| Compound | Symmetry | Method | Remark | Result |
|---|---|---|---|---|
| AgGaSi3H2Br2Cl | P-1, No. 2 | DFT-HSE06 | or more | mh* in the heaviest direction (HSE06) 50 m_e |
| Sr4Bi6O13 | Amm2, No. 38 | r²SCAN+rVV10, with faces that a learned potential relaxed and DFT didn't | - | 5 nm particle formation energy from slabs optimized with a machine learning potential rather than DFT -1.918 eV per atom |
| TiNiRh2(110) surface | P4/mmm, No. 123 | DFT-r2SCAN | - | surface energy per unit area 2.52 J m⁻² |
| Zr4Co4Si7 | I4/mmm | DFT-r2SCAN | - | volume per atom 13.9 Å³/atom |
| CsSc18As12Te9 | P-62m | r²SCAN+rVV10 | - | net magnetization 0.00 μ_B/atom |
| BaCaPd4Si4 | P4/mmm | DFT-r2SCAN | - | formation enthalpy -0.74 eV per atom |
| Zr2TiC2(0001) surface | P-3m1, No. 164 | r²SCAN+rVV10 | - | surface energy per unit area 1.81 J m⁻² |
| KTl7U2O10 | Pm | DFT-r2SCAN | - | formation enthalpy -1.90 eV per atom |